DFT results

formula	functional	C–N distance in the transition state, breaking bond [Å]	magnitude of the TS imaginary frequency with the slab atoms held fixed [cm^-1]	Bader charge on the adsorbate in the transition state (net) [e]	zero-point vibrational energy correction to the forward reaction barrier [eV]
the reaction HCN* → CH* + N* on Ru(0001)	rev-vdW-DF2	1.88	355	-1.08	-0.05